DFT results

BaAg2Ga5 (space group Immm) by r2SCAN meta-GGA => plasma energy ħω_p 5.12 eV, v_F,rms 7.79 ×10⁵ m/s, ρ·λ 15.5 ×10⁻¹⁶ Ω m², plasma frequency along the direction where it is lowest 4.66 eV, Drude plasma energy (maximum over directions) 5.64 eV, resistivity × MFP along the best axis 13.2 ×10⁻¹⁶ Ω m²
Sr2Ir3AuSn4 (space group P-4m2) by r2SCAN meta-GGA => Fermi-level density of states g(E_F) in the presence of SOC 0.61 per eV per atom
Sr2Ag4GeSb3 (space group P-4m2) by r2SCAN+rVV10 => unscreened Drude plasma energy 2.83 eV, unscreened plasma energy (minimum over polarisation directions) 1.74 eV, lowest plasmon frequency 12.26 eV, α_s (opaque sample) 49 %, VLT (10 nm film) 37 %, bandwidth of hyperbolic dispersion 0.00 eV
TiV3O8 (space group P1) by r2SCAN+U => mean Bader charge on titanium atoms 2.35 e, mean Bader charge on vanadium atoms 2.21 e, mean Bader charge on oxygen atoms -1.12 e
Ba3LuPd2O9 (space group P63/mmc) by r2SCAN meta-GGA => mean atomic volume 14.4 Å³ per atom
Li6NiO4 (space group Pmmn) by HSE06 hybrid DFT => calculated energy band gap 3.99 eV
C4H14Al2N2O10P2 (space group P21/c) by r2SCAN+rVV10 => Al NQCC (absolute value) 5.41 MHz, highest NQR transition frequency for Al 1.58 MHz, EFG V_zz (P) -1.98 ×10²¹ V/m², η of the EFG at P 0.48
ScHfInGa (space group P4mm) by r2SCAN meta-GGA => J_s 0.088 T, spin polarization at the Fermi level 27 %